DFT results

| Crystal | System | Method | Remark | Result |
|---|---|---|---|---|
| amorphous multicomponent oxide with In, Ga and Zn cations in a mole ratio of 1:1:4 | Zn atom (bonded to 4 O; 3.42 Å from the defect) at an O vacancy holding one H (charge +1; as H on metal; the missing O was bonded to 1 In and 2 Zn; nearest metals Zn at 1.7 Å, Zn at 1.7 Å, Zn at 2.8 Å, In at 3.0 Å and In at 3.3 Å) | HSE06 on r²SCAN geometries | such values missed their lab check; a learned potential made the glass; includes a lasting rearrangement of the glass | electric quadrupole interaction constant C_Q(⁶⁷Zn) 16.9 MHz |
| amorphous InGaZnO4 | Zn atom (bonded to 4 O; 3.88 Å from the defect) at an O vacancy holding one H (charge -1; as H on metal; the missing O was bonded to 1 Ga and 3 Zn; nearest metals Zn at 1.6 Å, Zn at 1.8 Å, Ga at 1.9 Å, Zn at 2.0 Å and In at 3.4 Å) | LAK on r²SCAN geometries | such values missed their lab check; a learned potential made the glass; metals trap two of the electrons, and in HSE06 such forms are almost never as stable as charge +1 | electric quadrupole interaction constant C_Q(⁶⁷Zn) 15.6 MHz |
| amorphous In-Ga-Zn oxide (In:Ga:Zn = 2:1:3) | Zn atom (bonded to 4 O; 3.03 Å from the defect) at an O vacancy holding two H (charge 0; as two H on metals; the missing O was bonded to 3 In and 1 Zn; nearest metals In at 2.0 Å, In at 2.1 Å, Zn at 2.5 Å, In at 2.6 Å and Zn at 3.2 Å) | LAK on r²SCAN geometries | such values missed their lab check; a learned potential made the glass | electric quadrupole interaction constant C_Q(⁶⁷Zn) -24.6 MHz |
| amorphous ternary oxide containing gallium and zinc in a mole ratio of 1 to 1 | Zn atom (bonded to 4 O; 3.89 Å from the defect) at an O vacancy holding one H (charge +1; as H on metal; the missing O was bonded to 1 Ga and 3 Zn; nearest metals Zn at 1.7 Å, Zn at 2.0 Å, Ga at 2.1 Å, Zn at 2.9 Å and Ga at 3.4 Å) | LAK on r²SCAN geometries | such values missed their lab check; a learned potential made the glass | electric quadrupole interaction constant C_Q(⁶⁷Zn) 24.2 MHz |
| amorphous ternary oxide containing indium and zinc in a mole ratio of 1 to 3 | Zn atom (bonded to 4 O; 2.46 Å from the defect) at an O vacancy (charge 0; the missing O was bonded to 1 In and 3 Zn; nearest metals Zn at 1.5 Å, Zn at 1.5 Å, In at 2.1 Å, Zn at 2.5 Å and Zn at 3.0 Å) | DFT-r2SCAN | such values missed their lab check; a learned potential made the glass; it may ionize in a larger cell; the sign means little, as η is near 1 | electric quadrupole interaction constant C_Q(⁶⁷Zn) -23.5 MHz; quadrupolar asymmetry 0.97 |
| amorphous multicomponent oxide with In, Ga and Zn cations in a mole ratio of 2:1:2 | Zn atom (bonded to 4 O; 3.88 Å from the defect) at an O vacancy holding one H (charge -1; as H on metal; the missing O was bonded to 3 In and 1 Ga; nearest metals Ga at 1.8 Å, In at 2.2 Å, In at 2.4 Å, In at 2.5 Å and Ga at 3.4 Å) | DFT-r2SCAN | such values missed their lab check; a learned potential made the glass; it may ionize in a larger cell; metals trap two of the electrons, and in HSE06 such forms are almost never as stable as charge +1 | electric quadrupole interaction constant C_Q(⁶⁷Zn) 23.7 MHz; quadrupolar asymmetry 0.19 |
| amorphous ternary oxide containing gallium and zinc in a mole ratio of 1 to 5 | Zn atom (bonded to 4 O; 3.44 Å from the defect) at an O vacancy holding two H (charge +2; as one H on metal and a hydroxyl; the missing O was bonded to 1 Ga and 3 Zn; nearest metals Ga at 1.7 Å, Zn at 2.1 Å, Zn at 2.1 Å, Zn at 2.3 Å and Zn at 3.4 Å) | LAK on r²SCAN geometries | such values missed their lab check; a learned potential made the glass; the sign means little, as η is near 1 | electric quadrupole interaction constant C_Q(⁶⁷Zn) -14.6 MHz |
| amorphous multicomponent oxide with In, Ga and Zn cations in a mole ratio of 5:1:3 | Zn atom (neighbours O at 1.99, 2.07, 2.21 and 2.22 Å; H at 1.67 Å; nearest metal Zn at 3.06 Å; 1.67 Å from the defect) at an O vacancy holding one H (charge -1; as H on metal; the missing O was bonded to 2 In, 1 Ga and 1 Zn; nearest metals Ga at 1.8 Å, In at 2.1 Å, In at 2.2 Å, Zn at 2.2 Å and In at 3.5 Å) | LAK on r²SCAN geometries | such values missed their lab check; a learned potential made the glass; it may ionize in a larger cell; metals trap two of the electrons, and in HSE06 such forms are almost never as stable as charge +1; the sign means little, as η is near 1 | electric quadrupole interaction constant C_Q(⁶⁷Zn) 9.4 MHz; quadrupolar asymmetry 0.93 |
| amorphous Ga-Zn oxide (Ga:Zn = 1:2) | Zn atom (with a share of the trapped electrons; neighbours O at 2.01, 2.04 and 2.08 Å; nearest metal Zn at 2.50 Å; 1.87 Å from the defect) at an O vacancy with one H 3.9 Å away (charge -1; as H on metal; the missing O was bonded to 4 Zn; the metals nearest to the vacant site are Zn at 1.6 Å, Zn at 1.8 Å, Zn at 1.9 Å, Zn at 2.1 Å and Zn at 2.9 Å) | HSE06 on r²SCAN geometries | such values missed their lab check; a learned potential made the glass; it may ionize in a larger cell; metals trap two of the electrons, and in HSE06 such forms are almost never as stable as charge +1 | electric quadrupole interaction constant C_Q(⁶⁷Zn) -17.7 MHz; quadrupolar asymmetry 0.87 |
| amorphous ternary oxide containing indium and zinc in a mole ratio of 1 to 5 | Zn atom (bonded to 4 O; 3.09 Å from the defect) at interstitial H (charge +1; as a hydroxyl; nearest metals Zn at 2.2 Å, Zn at 2.3 Å, Zn at 2.5 Å, Zn at 2.8 Å and Zn at 2.9 Å) | DFT-r2SCAN | such values missed their lab check; a learned potential made the glass | electric quadrupole interaction constant C_Q(⁶⁷Zn) 22.6 MHz; quadrupolar asymmetry 0.42 |
| amorphous multicomponent oxide with In, Ga and Zn cations in a mole ratio of 5:1:6 | Zn atom (bonded to 5 O at 1.95 to 2.24 Å), defect-free, quenched sample 5 | DFT-r2SCAN | such values missed their lab check; a learned potential made the glass; the sign means little, as η is near 1 | electric quadrupole interaction constant C_Q(⁶⁷Zn) 24.9 MHz; quadrupolar asymmetry 0.97 |
| amorphous In-Ga-Zn oxide (In:Ga:Zn = 1:3:6) | Zn atom (bonded to 4 O; 2.34 Å from the defect) at an O vacancy holding one H (charge -1; as H on metal; the missing O was bonded to 1 In, 1 Ga and 2 Zn; nearest metals Zn at 1.5 Å, Ga at 1.7 Å, Zn at 2.0 Å, In at 2.6 Å and Ga at 3.5 Å) | DFT-r2SCAN | such values missed their lab check; a learned potential made the glass; metals trap two of the electrons, and in HSE06 such forms are almost never as stable as charge +1 | electric quadrupole interaction constant C_Q(⁶⁷Zn) -21.9 MHz; quadrupolar asymmetry 0.87 |